We ran r2SCAN on Hf on Al's site next to Si on Al's site in alpha-Al2O3 in R-3c (charge 0, C3 symmetry) and found that its ⟨d(Si–O)⟩ over 3 O neighbors of the defect Si is 1.720 Å and its total spin magnetic moment is 0 Bohr magnetons.

When N on O's site next to Si on La's site in hexagonal La2O3 in P-3m1 (charge +2, at a 4-fold site of O, C1 symmetry) is calculated with r2SCAN, the ⟨d(Si–O)⟩ over 3 O neighbors of the defect Si is 1.664 Å, the N–O bond length at the defect is 1.530 Å and the total spin magnetic moment is 0 Bohr magnetons.